Simulation summary

Ca3Mg4La (P4/mmm), neutral La-on-Ca antisite (site 1 of 2), 32-atom cell; LDA; mean density of states in a window of roughly ±0.4 eV centred on EF 0.874 states/eV per atom
trigonal CoNiCu2 (P3m1); HSE06 (remark: doubtful: the cells may be in different spin or electronic states, so their differences needn't come from the stated change); mean density of states in a window of roughly ±0.4 eV centred on EF 0.398 states/eV per atom; electron spin polarization in an energy window around EF -42.36 %; highest spin magnetic moment among all atomic sites 2.131 μB
cubic TaNb (Fd-3m), substitutional Ti on the Nb site (Ti_Nb), 1 in every 16 substituted; r²SCAN+SOC; mean density of states in a window of roughly ±0.4 eV centred on EF 1.375 states/eV per atom
tetragonal Ca2AlO4 (I4/mmm), neutral Al-site vacancy (V_Al), 35-atom supercell; HSE12s; mean density of states in a window of roughly ±0.4 eV centred on EF 0.507 states/eV per atom
tetragonal Na2NbF6 (P4_2/mnm); PBEsol; mean density of states in a window of roughly ±0.4 eV centred on EF 0.923 states/eV per atom
trigonal Zr8In2C3N3 (P-3m1), neutral C-site vacancy (V_C) (site 2 of 2), 48-atom supercell; HSE06; mean density of states in a window of roughly ±0.4 eV centred on EF 0.262 states/eV per atom
tetragonal Ir3Ni (P4/mmm), neutral Ni-site vacancy (V_Ni), 32-atom supercell; r²SCAN+SOC; mean density of states in a window of roughly ±0.4 eV centred on EF 1.045 states/eV per atom
orthorhombic Ta13Cr3 (Amm2); MVS; mean density of states in a window of roughly ±0.4 eV centred on EF 1.108 states/eV per atom
hexagonal TiBiSe2 (P-6m2), neutral Bi-site vacancy (V_Bi), 36-atom supercell; r²SCAN; mean density of states in a window of roughly ±0.4 eV centred on EF 0.419 states/eV per atom; electron spin polarization in an energy window around EF 40.02 %; highest spin magnetic moment among all atomic sites 0.692 μB
trigonal TiV8Mo3 (P3m1), substitutional Pb on the Mo site (Pb_Mo) (next to 3 Mo, 1 Ti and 12 V), 1 in every 9 substituted; rev-vdW-DF2; mean density of states in a window of roughly ±0.4 eV centred on EF 0.941 states/eV per atom
trigonal RbNaHgF6 (P312), neutral F self-interstitial (F_i), 27-atom supercell; LDA (remark: doubtful: the average over energy may be far from the value at the Fermi level itself, and can even change the other way); mean density of states in a window of roughly ±0.4 eV centred on EF 0.484 states/eV per atom
cubic PuBi (Fm-3m), substitutional W on the Pu site (W_Pu), 1 in every 16 substituted; PBEsol; mean density of states in a window of roughly ±0.4 eV centred on EF 3.633 states/eV per atom; electron spin polarization in an energy window around EF 92.41 %; highest spin magnetic moment among all atomic sites 5.044 μB